First-principles data

Formula & Space group & Theory & Result \\
\hline
C15H8N2OS & P21 & r2SCAN+rVV10 & C–H nearest-neighbor distance 1.08 Å; C–N nearest-neighbor distance 1.16 Å; C–O nearest-neighbor distance 1.23 Å; minimum C–C interatomic distance 1.38 Å; C–S nearest-neighbor distance 1.72 Å \\
CaScS2F & P4/nmm, #129 & DFT (r2SCAN) & Ca–F nearest-neighbor distance 2.31 Å; Sc–S nearest-neighbor distance 2.33 Å \\
LaBi2O4Cl & P4/mmm, #123 & DFT (r2SCAN) & Bi–O nearest-neighbor distance 2.25 Å; La–O nearest-neighbor distance 2.49 Å; Bi–Cl nearest-neighbor distance 3.43 Å \\
Mn5Pd6Ga & Immm, #71 & DFT (r2SCAN) & Pd–Ga nearest-neighbor distance 2.65 Å; Mn–Pd nearest-neighbor distance 2.67 Å \\
MnPt9Sb2 & P4/mmm, #123 & DFT (r2SCAN) & Mn–Pt nearest-neighbor distance 2.78 Å; minimum Pt–Pt interatomic distance 2.78 Å; Pt–Sb nearest-neighbor distance 2.78 Å \\
C15H16N2O4 & P-1, #2 & r2SCAN+rVV10 & H–O nearest-neighbor distance 0.97 Å; H–N nearest-neighbor distance 1.01 Å; C–H nearest-neighbor distance 1.08 Å; C–O nearest-neighbor distance 1.22 Å; C–N nearest-neighbor distance 1.33 Å; minimum C–C interatomic distance 1.38 Å \\
BaZn2 & Imma & DFT (r2SCAN) & minimum Zn–Zn interatomic distance 2.69 Å; Ba–Zn nearest-neighbor distance 3.30 Å \\
KGdCdTe3 & Cmcm, #63 & r2SCAN+rVV10 & Cd–Te nearest-neighbor distance 2.79 Å; Gd–Te nearest-neighbor distance 3.13 Å; K–Te nearest-neighbor distance 3.54 Å \\
Zr5In4Al & P4/mmm, #123 & DFT (r2SCAN) & Zr–Al nearest-neighbor distance 2.97 Å; minimum In–In interatomic distance 3.12 Å; minimum Zr–Zr interatomic distance 3.12 Å \\
PdTeSe & Pmn21 & DFT (r2SCAN) & Te–Se nearest-neighbor distance 2.63 Å; Pd–Se nearest-neighbor distance 2.64 Å \\
RbCoVSe3 & P2_1/m, #11 & DFT (r2SCAN) & Co–Se nearest-neighbor distance 2.32 Å; V–Se nearest-neighbor distance 2.53 Å; Rb–Se nearest-neighbor distance 3.37 Å \\
V6GaSb & Amm2 & DFT (r2SCAN) & minimum V–V interatomic distance 2.47 Å; V–Ga nearest-neighbor distance 2.60 Å; V–Sb nearest-neighbor distance 2.65 Å \\